DFT (PBE) predicts that tetragonal AlCuCo (space group No. 107) (remark: doubtful) has a density of states within about 0.2 eV of the Fermi level of 0.478 states/eV per atom.

DFT (LDA) gives orthorhombic Hg2K (space group No. 74) a density of states within about 0.2 eV of the Fermi level of 0.512 states/eV per atom.

DFT (PBEsol) gives trigonal RuRe (space group No. 164) a density of states within about 0.2 eV of the Fermi level of 0.790 states/eV per atom and a mean Fermi velocity of 5.468 10⁵ m/s.

DFT (PBE) predicts that the (0001) surface plane of rhombohedral indium (space group No. 166) (film thickness 9.8 Å) has a density of states within about 0.2 eV of the Fermi level of 0.514 states/eV per atom.

DFT (PBE) gives the (1 1 0) surface plane of tetragonal Zn2CuAg (space group No. 123) (film thickness 8.5 Å) (remark: doubtful) a density of states within about 0.2 eV of the Fermi level of 0.334 states/eV per atom.

DFT (PBEsol) predicts that orthorhombic MoWNb (space group No. 42) has a density of states within about 0.2 eV of the Fermi level of 0.493 states/eV per atom and a mean Fermi velocity of 7.843 10⁵ m/s.

DFT (PBE) predicts that the (1 0 0) surface plane of monoclinic NbTi2N3 (space group No. 12) (film thickness 12.9 Å) has a density of states within about 0.2 eV of the Fermi level of 0.455 states/eV per atom.

DFT (r2SCAN) gives the (001) surface of ThSb (space group Fm-3m) (15.7 Å film) a density of states within about 0.2 eV of the Fermi level of 0.614 states/eV per atom.

DFT (LDA) predicts that the (11-20) surface of AuPdSn2 (space group P-3m1) (4.2 Å film) has a density of states within about 0.2 eV of the Fermi level of 0.409 states/eV per atom.

DFT (PBEsol) predicts that the (10-10) surface of NiAs-type IrSn (space group P63/mmc) (6.9 Å film) has a density of states within about 0.2 eV of the Fermi level of 0.482 states/eV per atom.

DFT (r2SCAN) gives the (1 0 0) surface plane of monoclinic IrRu (space group No. 12) (film thickness 8.8 Å) a density of states within about 0.2 eV of the Fermi level of 1.146 states/eV per atom.

DFT (PBE) predicts that the (0 1 0) surface plane of orthorhombic GaPd2 (space group No. 62) (film thickness 8.2 Å) has a density of states within about 0.2 eV of the Fermi level of 0.470 states/eV per atom.